{"compound": "amorphous InGaZnO4 (cooled at 270 K/ps)", "system": "O atom (bonded to 3 In at 2.04 to 2.08 Å), defect-free, quenched sample 2", "method": "LAK on r²SCAN geometries", "remark": "such values missed their lab check; a learned potential made the glass", "¹⁷O quadrupole coupling C_Q (eQV_zz/h) [MHz]": 4.12}